According to DFT-PBEsol, BiLiCs2Br6 (space group Fm-3m, No. 225) (uniaxial strain ε = +1% along [111]) has an a of 11.07 Å, a crystal density of 4.705 g/cm^3, an average nearest-neighbor distance ⟨dNN⟩ of 2.954 Å, a min. Cs–1NN distance of 3.898 Å, a d_max from Cs to its first coordination shell of 3.935 Å and a strain averaged over the two transverse directions of -0.280 %. At the DFT-PBE level, ordered Hf0.5Zr0.5O2 (space group Cmmm, No. 65) (uniaxial strain ε = +1% along [001]) shows an a of 6.873 Å, a b-axis lattice constant of 6.889 Å, a c-axis length of 3.277 Å, a crystal density of 7.142 g/cm^3, an average nearest-neighbor distance ⟨dNN⟩ of 2.102 Å and a min. Zr–1NN distance of 2.118 Å. According to DFT-PBE, GaScO3 (space group Pnma, No. 62) has an a of 5.381 Å, a b-axis lattice constant of 7.644 Å, a c-axis length of 5.066 Å, a crystal density of 5.185 g/cm^3 and an average nearest-neighbor distance ⟨dNN⟩ of 2.006 Å. When unstrained TmVO4 (I41/amd) is measured, a = 7.071, c = 6.261 Å. At the DFT-PBE level, zircon-type thulium orthovanadate (uniaxial strain ε = +1% along [110]) shows an a of 7.167 Å, a c-axis length of 6.283 Å, a crystal density of 5.843 g/cm^3, an average nearest-neighbor distance ⟨dNN⟩ of 1.820 Å, a min. O–1NN distance of 1.723 Å and a d_max from O to its first coordination shell of 1.723 Å.